Computed values

According to TASK, C substituting for O near the a-HfO₂/a-InGa₃Zn₂O₈ interface (z = 1.9 Å into amorphous InGa₃Zn₂O₈, with z = 0 at interface 1) (remark: one site in one model; one charge is only metastable; the glass itself may hold the carrier; includes a wider rearrangement of the stack; the same calculation in HSE06 missed its lab check) has a (+4/+3) charge transition level above the VBM of amorphous InGa₃Zn₂O₈ of 3.27 eV, a (+2/+1) charge transition level above the VBM of amorphous InGa₃Zn₂O₈ of 3.21 eV and a (0/-1) charge transition level above the VBM of amorphous InGa₃Zn₂O₈ of 3.33 eV. According to r²SCAN+rVV10, Sb_3 cluster on the clean ZrN(100) surface (most stable configuration found, no reaction with the surface) (remark: this method missed its lab check; the program warned about an electronic state) has a binding energy of one atom to the rest of the adsorbed cluster, relative to an isolated adatom (positive if bound) of -0.15 eV.